crystal & symmetry & case & functional & remark & result \\
\hline
KCdBiCl$_{6}$ & No. 149 & neutral Cl-site vacancy (V$_\text{Cl}$), 27 atoms per supercell & DFT-r2SCAN & - & total magnetic moment per cell 1 Bohr magnetons; maximum local spin moment 0.379 Bohr magnetons \\
TiClI$_{2}$ & No. 40 & Hf incorporated on the Ti sublattice (Hf$_\text{Ti}$), site fraction 1/8 & DFT-r2SCAN & doubtful & total magnetic moment per cell 5.999 Bohr magnetons \\
B1 AlN & - & Zn incorporated on the Al sublattice (Zn$_\text{Al}$), site fraction 1/16 & BEEF-vdW & doubtful & total magnetic moment per cell 0.313 Bohr magnetons; maximum local spin moment 0.022 Bohr magnetons \\
Ba2YCu4O8 & Cmmm & Co substituting for Cu (site 1 of 2), 12.5% Co & DFT-r2SCAN & doubtful & total magnetic moment per cell 3.008 Bohr magnetons \\
Ca$_{3}$Bi$_{2}$Sb & No. 193 & Ti incorporated on the Ca sublattice (Ti$_\text{Ca}$), 16.7% Ti-doped & r2SCAN+D3(BJ)-ATM & doubtful & total magnetic moment per cell 0.500 Bohr magnetons; maximum local spin moment 0.565 Bohr magnetons \\
K$_{2}$FeGeTe$_{4}$ & No. 121 & neutral Fe-site vacancy (V$_\text{Fe}$), 32 atoms per supercell & DFT-PBEsol & doubtful: the moment doesn't fit the electron count, so bands are partly filled on this k-mesh & total magnetic moment per cell 13.41 Bohr magnetons; maximum local spin moment 3.407 Bohr magnetons \\
NaCl-type NdP & - & La incorporated on the Nd sublattice (La$_\text{Nd}$), site fraction 1/16 & DFT-r2SCAN & - & total magnetic moment per cell 45.02 Bohr magnetons; maximum local spin moment 3.040 Bohr magnetons \\
LiSc$_{2}$RuO$_{6}$ & No. 14 & neutral Li on the Ru site (Li$_\text{Ru}$), 40 atoms per supercell & vdW-DF2 & not the ground state & total magnetic moment per cell 5 Bohr magnetons; maximum local spin moment 1.246 Bohr magnetons \\
4H-SnS$_{2}$ & No. 186 & Zn incorporated on the Sn sublattice (Zn$_\text{Sn}$), site fraction 1/8 & MGGAC & - & total magnetic moment per cell 2.008 Bohr magnetons; maximum local spin moment 0.202 Bohr magnetons \\
ordered Hg$_{0.5}$Zn$_{0.5}$Se$_{0.75}$Te$_{0.25}$ & No. 160 & Sb incorporated on the Te sublattice (Sb$_\text{Te}$), site fraction 1/4 & DFT-PBEsol & doubtful: the moment doesn't fit the electron count, so bands are partly filled on this k-mesh & total magnetic moment per cell 0.636 Bohr magnetons; maximum local spin moment 0.120 Bohr magnetons \\
Mg3V2O8 & Cmce & Br substituting for O (site 1 of 3), 1 in 16 & PBEsol+U & - & total magnetic moment per cell 1 Bohr magnetons; maximum local spin moment 0.979 Bohr magnetons \\
In3Ga4P3As4 & R3m & Cd substituting for In (next to 4 As), 1 in 9 & DFT-HSE06 & doubtful & total magnetic moment per cell 0.000 Bohr magnetons; maximum local spin moment 0.000 Bohr magnetons \\
CaV$_{2}$O$_{5}$ & No. 11 & Cl incorporated on the O sublattice (Cl$_\text{O}$) (next to 3 V), site fraction 1/20 & MS-B86bl & - & total magnetic moment per cell 0.995 Bohr magnetons; maximum local spin moment 1.698 Bohr magnetons \\
Y$_{3}$AlO$_{6}$ & No. 36 & Cd incorporated on the Al sublattice (Cd$_\text{Al}$), site fraction 1/4 & rev-vdW-DF2 & - & total magnetic moment per cell 1 Bohr magnetons; maximum local spin moment 0.394 Bohr magnetons \\
ordered InP$_{0.375}$As$_{0.625}$ & No. 156 & Hg incorporated on the In sublattice (Hg$_\text{In}$) (site 3 of 8), site fraction 1/24 & DFT-HSE06 & doubtful & total magnetic moment per cell 0.000 Bohr magnetons; maximum local spin moment 0.000 Bohr magnetons \\
Ti$_{10}$Ga$_{3}$As$_{3}$ & No. 189 & vanadium incorporated on the Ti sublattice (next to 2 As, 3 Ga and 10 Ti), site fraction 1/20 & DFT-r2SCAN & doubtful & total magnetic moment per cell 0.111 Bohr magnetons \\